Simulation summary

## diamond cubic Si, Os interstitial (Os_{i}), charge -1, spin 1/2, about D2d symmetry, nucleus: Os with 10 Si at 2.46 to 2.71 Å, part of the defect and with the most spin
hybrid DFT (HSE06) results
remark: transition-metal guests' couplings missed their lab check; much of the isotropic part may be the PAW potential's error; the PAW potential made test molecules' isotropic parts too large; the orbital term is left out, and may be large; the isotropic part lacks core polarization; in a test radical the isotropic part was over 25% off the all-electron value
¹⁸⁹Os HFC constant a_iso: -147 MHz